Simulation summary

Crystal; Symmetry; System; Functional; Band gap by G0W0 from HSE06 with spin-orbit coupling [eV]; Splitting of the conduction edge between the spins by G0W0 from HSE06 with spin-orbit coupling [eV]; Margin from the conduction edge up to the lowest empty d level by G0W0 from HSE06 with spin-orbit coupling [eV]
FeSbO2F2; C2/c; start: HSE06; spin-polarised G0W0@HSE06 (with r2SCAN+U's spin-orbit coupling added); 3.72; 0.00; 0.00
Mg2MnF6; P-31m, trigonal; start: HSE06; spin-polarised G0W0@HSE06 (with r2SCAN+U's spin-orbit coupling added); 9.31; 0.00; 2.37
Al2VO5; C2/c, monoclinic; start: HSE06; spin-polarised G0W0@HSE06 (with PBEsol+U's spin-orbit coupling added); 3.77; 0.00; 0.00
ZnCrF5; C2/c, monoclinic; start: HSE06; spin-polarised G0W0@HSE06 (with PBEsol+U's spin-orbit coupling added); 7.59; 0.00; 0.00
Ni2GeO4; Fd-3m; start: HSE06; spin-polarised G0W0@HSE06 (with r2SCAN+U's spin-orbit coupling added); 4.78; 0.00; 0.90
Mg2VO3; P-3m1, trigonal; start: HSE06; spin-polarised G0W0@HSE06 (with PBEsol+U's spin-orbit coupling added); 3.85; 0.00; 1.25
Zn3MnS4; P3m1; start: HSE06; spin-polarised G0W0@HSE06 (with r2SCAN+U's spin-orbit coupling added); 3.93; 0.00; 0.59